Computed values

HISS predicts that hydrogen in an interstitial position next to arsenic substituting for silicon in low quartz (SiO2) (net spin 1 μB at charge +1 and 0 μB at charge 0, in a metastable form at charge +1) (remark: it has rearranged away from the named sites; one charge is never the lowest (negative U); one vibration describes it poorly; such values missed their lab check) has a Huang–Rhys S of the final charge state +1 after a vertical transition at the geometry of charge state 0 of 10, an effective vibrational quantum ħΩ at charge +1 along the generalized coordinate Q between charge states +1 and 0 of 163 meV, a Huang–Rhys S of the final charge state 0 after a vertical transition at the geometry of charge state +1 of 12, an effective vibrational quantum ħΩ at charge 0 along the generalized coordinate Q between charge states +1 and 0 of 160 meV and a luminescence band width at 0 K for capture of an electron by the defect with charge +1 of 0.50 eV.
DD-r2SCAN predicts that Ru on Hf's site in monoclinic HfO2 (P21/c) (net spin 0 μB at charge -2 and 1 μB at charge -3) (remark: a lower electronic state was found; one charge is never the lowest (negative U); one vibration describes it poorly; from an extrapolated curve; such values missed their lab check) has a Huang–Rhys S of the final charge state -3 after a vertical transition at the geometry of charge state -2 of 84.